Simulation summary

Crystal, System, Method, Remark, Quadrupole coupling C_Q of ¹⁷O [MHz], Field-gradient asymmetry η
"amorphous multicomponent oxide with In, Ga and Zn cations in a mole ratio of 1:4:1", "O atom (neighbours Ga at 1.83 Å (which has 4 O), Ga at 1.92 Å (5 O), In at 2.12 Å (6 O); 3.65 Å from the defect) at an O vacancy (charge 0; the missing O was bonded to 1 In and 2 Ga; nearest metals In at 1.2 Å, Ga at 1.6 Å, Ga at 3.2 Å, Ga at 3.3 Å and Ga at 3.4 Å)", LAK on r2SCAN geometries, such values missed their lab check; a learned potential made the glass; includes a lasting rearrangement of the glass, 4.35, 0.61